DFT results

TaMo7 in P4/mmm
functional: SevenNet-0 (machine-learned potential)
lowest optical phonon at the zone centre (negative if imaginary): -72.10 cm⁻¹